formula  case  theory  remark  result
wurtzite AlN  Hf–Zr complex (Hf(Al)–Zr(Al)), charge +1, spin 1/2, about C1 symmetry, nucleus: N with 2 Al at 1.85 to 1.87 Å, 1 Hf at 2.04 Å and 1 Zr at 2.08 Å, 2.08 Å from the atom with the most spin  HSE06  -  ¹⁴N isotropic hyperfine coupling constant -0.44 MHz; dipolar hyperfine coupling T of ¹⁴N (A∥ = A_iso + 2T) 2.53 MHz; ¹⁴N NQCC 0.90 MHz; asymmetry parameter η 0.27; ∫(ρ↑ − ρ↓) dV over the atom's Voronoi cell 0.067 electrons; p-orbital spin population in the atom's PAW sphere 0.014 electrons
cubic BN  Si–vacancy complex (Si(B)–V(N)), charge -1, spin 1/2, about C1 symmetry, nucleus: N with 4 B at 1.55 to 1.58 Å, 1.55 Å from the atom with the most spin  r2SCAN on HSE06 geometries  in a test radical the isotropic part was over 25% off the all-electron value  ¹⁴N isotropic hyperfine coupling constant 12.8 MHz; dipolar hyperfine coupling T of ¹⁴N (A∥ = A_iso + 2T) 2.34 MHz